Calculated properties

## hexagonal AlN (P63mc) in which C substitutes for 1.39% of the Al (dopant concentration 6.7×10²⁰ cm⁻³), periodic array of neutral dopants, at the undoped r2SCAN lattice, site symmetry m
r2SCAN results
remark: not checked against measurements; another form is close in energy, and other methods may prefer it
average C nearest-neighbor distance: 1.799 Å
d_min(C–NN): 1.489 Å
maximum nearest-neighbor (NN) distance d_max of C: 2.707 Å
distance of C from the ideal lattice position: 0.60 Å
magnetic moment per impurity atom: 1 Bohr magnetons
average distance from the original host atom to its nearest neighbors before substitution: 1.891 Å

## 2H-MoSe2 (P63/mmc) with C on 2.08% of the Se sites (6.7×10²⁰ cm⁻³), bulk layered crystal, periodic array of neutral dopants, at the undoped r2SCAN+rVV10 lattice, site symmetry 3m
r²SCAN+rVV10 results
remark: not checked against measurements
average C nearest-neighbor distance: 2.022 Å
distance of C from the ideal lattice position: 0.89 Å
average distance from the original host atom to its nearest neighbors before substitution: 2.530 Å

## InAlP₂ in the P-4m2 structure with 12.5% C occupancy of the Al sublattice (1.4×10²¹ cm⁻³), ordered alloy, periodic array of neutral dopants, at the undoped r2SCAN lattice, site symmetry m
r2SCAN results
remark: not checked against measurements; another form is close in energy, and other methods may prefer it
average C nearest-neighbor distance: 2.162 Å
d_min(C–NN): 1.863 Å
maximum nearest-neighbor (NN) distance d_max of C: 3.020 Å
distance of C from the ideal lattice position: 0.65 Å
magnetic moment per impurity atom: 1 Bohr magnetons
average distance from the original host atom to its nearest neighbors before substitution: 2.389 Å